Computed values

Calculations on Y$_{17}$Al$_{12}$ in I-43m with r²SCAN yield a permittivity at 633 nm (ε1) of -3.6 and a permittivity at 633 nm (ε2) of 22.

Calculations on La$_7$GaBi$_2$N$_2$ in I4/mmm with r2SCAN+rVV10 yield a permittivity at 633 nm (ε1) of 0.81 and a permittivity at 633 nm (ε2) of 10.

Calculations on BaMg$_6$Tl$_2$ in P4/mmm with r²SCAN yield a permittivity at 633 nm (ε1) of -17 and a permittivity at 633 nm (ε2) of 20.

With r²SCAN, we obtain for La$_2$Pt$_{15}$Au$_2$ in R-3m a permittivity at 633 nm (ε1) of -6.4 and a permittivity at 633 nm (ε2) of 21.

With r²SCAN, we obtain for La2Ag in I4/mmm a permittivity at 633 nm (ε1) of -9.3 and a permittivity at 633 nm (ε2) of 20.

Calculations on Ba2Pt3Zn in Pmm2 with r²SCAN yield a permittivity at 633 nm (ε1) of 7.4 and a permittivity at 633 nm (ε2) of 14.

With r²SCAN, we obtain for Ca2Ir2InSn3 in Cm a permittivity at 633 nm (ε1) of 0.66 and a permittivity at 633 nm (ε2) of 14.

With r²SCAN, we obtain for BaPt$_4$Ga$_6$ in P-6m2 a permittivity at 633 nm (ε1) of -11 and a permittivity at 633 nm (ε2) of 16.

With r2SCAN+rVV10, we obtain for La2AuSb4 in P-4m2 a permittivity at 633 nm (ε1) of 2.6 and a permittivity at 633 nm (ε2) of 9.5.

With r2SCAN+rVV10, we obtain for Ba$_6$As$_3$O$_2$ in I4/mmm a permittivity at 633 nm (ε1) of 6.2 and a permittivity at 633 nm (ε2) of 1.1.

With r²SCAN, we obtain for Sr$_2$Mg$_3$Al in R-3m a permittivity at 633 nm (ε1) of -12 and a permittivity at 633 nm (ε2) of 11.

With r²SCAN, we obtain for Ti$_2$W$_5$ in R-3m a permittivity at 633 nm (ε1) of -1.2 and a permittivity at 633 nm (ε2) of 25.

With r²SCAN, we obtain for SrNi$_2$Ir in R3m a permittivity at 633 nm (ε1) of -6.1 and a permittivity at 633 nm (ε2) of 15.

With r²SCAN, we obtain for MgPd$_6$Au$_5$ in Immm a permittivity at 633 nm (ε1) of -7.4 and a permittivity at 633 nm (ε2) of 17.

Calculations on BiAlSe$_2$ in R-3m with r2SCAN+rVV10 yield a permittivity at 633 nm (ε1) of 10 and a permittivity at 633 nm (ε2) of 6.5.

With r²SCAN, we obtain for SrCaPdAu in F-43m a permittivity at 633 nm (ε1) of -8.0 and a permittivity at 633 nm (ε2) of 17.

Calculations on CaIrP in P2$_1$3 with r²SCAN yield a permittivity at 633 nm (ε1) of 7.3 and a permittivity at 633 nm (ε2) of 17.

Calculations on CeFeSi in P4/nmm with r²SCAN yield a permittivity at 633 nm (ε1) of 0.07 and a permittivity at 633 nm (ε2) of 16.

Calculations on Fe$_2$Pd$_3$Cu in P4/mmm with r²SCAN yield a permittivity at 633 nm (ε1) of -7.0 and a permittivity at 633 nm (ε2) of 25.

Calculations on A15 Mo$_3$Al with r²SCAN yield a permittivity at 633 nm (ε1) of 4.5 and a permittivity at 633 nm (ε2) of 31.

With r²SCAN, we obtain for ordered BaGe$_{1.5}$Si$_{0.5}$ in Fmmm a permittivity at 633 nm (ε1) of -0.81 and a permittivity at 633 nm (ε2) of 13.

Calculations on dinickel phosphide in Fm-3m with r²SCAN yield a permittivity at 633 nm (ε1) of -3.4 and a permittivity at 633 nm (ε2) of 8.4.

Calculations on CaMgCuAl in C2/m with r²SCAN yield a permittivity at 633 nm (ε1) of -14 and a permittivity at 633 nm (ε2) of 14.

With r²SCAN, we obtain for Sc6Sn2ON in Fm-3m a permittivity at 633 nm (ε1) of -1.0 and a permittivity at 633 nm (ε2) of 5.7.